First-principles data

Formula, Symmetry, Case, Functional, Remark, Substitution energy E_sub [eV]
silver aluminum telluride (AgAlTe2), R3m, "Sn at the Al position, 1 in every 7 substituted", PET-OMat-S (machine-learned potential), -, 0.09
hafnium carbide (HfC), P6_3mc, "N at the C position (5-fold site), 1 in every 16 substituted", MS2, doubtful: it includes the strain energy of another functional's geometry, -2.47
Ge2SSe, Pmn21, "Al substituting for Ge (next to 3 S), 1 in 16", rev-vdW-DF2, -, -0.11
titanium niobium oxide (TiNbO4), Pmma, "Zr at the Ti position, 1 in every 4 substituted", PET-OMat-S (machine-learned potential), -, -0.62
SiSn, P3m1, "Ga substituting for Si (next to 1 Si and 3 Sn), 1 in 12", PET-OMat-S (machine-learned potential), -, -0.11
CdSnO3, R32, "Bi substituting for Sn, 1 in 6", DFT-PBE, doubtful: it includes the strain energy of another functional's geometry, 2.06
intermetallic PdAuSn8, C2, "In at the Sn position (site 1 of 2), 1 in every 24 substituted", DFT-r2SCAN, doubtful: it includes the strain energy of another functional's geometry, -0.24
lithium copper oxide (LiCuO), I4/mmm, "Na at the Li position, 1 in every 12 substituted", PET-MAD-S 1.6 (machine-learned potential), -, 0.94
ordered CdSe0.2Te0.8, R3m, "Bi at the Te position (site 1 of 4), 1 in every 16 substituted", PET-OMat-S (machine-learned potential), -, 1.68
intermetallic Pt2Ga3, P-3m1, "Ni at the Pt position, 1 in every 12 substituted", DFT-PBEsol, -, 0.61
cubic Ag2O, Pn-3m, "H substituting for O, 1 in 8", SevenNet-l3i5 (machine-learned potential), -, 1.19
moissanite-6H (SiC), -, "B at the C position (site 1 of 3), 1 in every 24 substituted", PW91, doubtful: it includes the strain energy of another functional's geometry, 2.08
C14 Al2Hf, -, "Zr at the Hf position, 1 in every 12 substituted", DFT-PBE, doubtful: it includes the strain energy of another functional's geometry, -0.16
AsSbSe3, Pnma, "Si substituting for Sb, 1 in 8", rVV10, -, 0.81
Nb3ZrSi2C6, P3m1, "N at the C position (site 3 of 6), 1 in every 18 substituted", DFT-r2SCAN, -, -1.07
CdHg2ZnTe4, I-4, "In substituting for Cd, 1 in 4", rev-vdW-DF2, doubtful: it includes the strain energy of another functional's geometry, 0.63
ordered GaP0.4As0.6, R3m, "Si at the As position (site 2 of 3), 1 in every 12 substituted", DFT-PBEsol, -, 1.24
barium zirconium titanium oxide (Ba2ZrTiO6), Amm2, "Ta at the Ti position, 1 in every 4 substituted", DFT-PBE, -, 1.03
GeSb2Te4, R-3m, "Sn at the Ge position, 1 in every 4 substituted", SCAN, doubtful: it includes the strain energy of another functional's geometry, -0.35
WZrSe2Te2, P3m1, "Sb at the Zr position, 1 in every 4 substituted", PET-OMat-S (machine-learned potential), doubtful: it includes the strain energy of another functional's geometry, 3.13
ZrSnSe4, P2/m, "Bi substituting for Sn, 1 in 4", PBE+D3(BJ), -, 0.32
InScSi2O7, C2, "Sn at the In position, 1 in every 4 substituted", DFT-PBE, doubtful: it includes the strain energy of another functional's geometry, 1.42
hexagonal GaN, -, "B at the Ga position, 1 in every 18 substituted", PET-OMAD-S (machine-learned potential), -, 0.17
GeSb2Se2Te2, R3m, "Mn substituting for Sb (next to 6 Se), 1 in 8", rev-vdW-DF2, -, -0.02
sodium lithium niobium oxide (NaLiNb2O6), R3, "F at the O position (4-fold site), 1 in every 24 substituted", RPBE, doubtful: it includes the strain energy of another functional's geometry, -0.13
potassium cadmium arsenide (K4CdAs2), R-3m, "Ba at the K position (10-fold site), 1 in every 16 substituted", DFT-r2SCAN, doubtful, -0.45
mercury zinc sulfide (HgZn2S3), P3m1, "Se at the S position (site 5 of 6), 1 in every 18 substituted", DFT-PBEsol, -, 0.25
lithium nickel oxide (LiNiO2), I4_1/amd, "Mg at the Li position, 1 in every 8 substituted", DFT-PBE, -, -1.58
iron nickel boride (Fe3Ni20B6), Fm-3m, "Pt at the Ni position (3-fold site), 1 in every 20 substituted", DFT-PBE, -, 0.06
ordered Hf0.25Ti0.75, P4/mmm, "vanadium at the Hf position, 1 in every 8 substituted", DFT-r2SCAN, -, 0.30
indium aluminum phosphide (In5Al2P7), Cm, "Si at the Al position (site 1 of 2), 1 in every 6 substituted", r2SCAN+D4, doubtful: it includes the strain energy of another functional's geometry, 2.21
1T-SnS2, -, "Sb at the Sn position, 1 in every 9 substituted", SevenNet-0+D3(BJ) (machine-learned potential), -, 0.78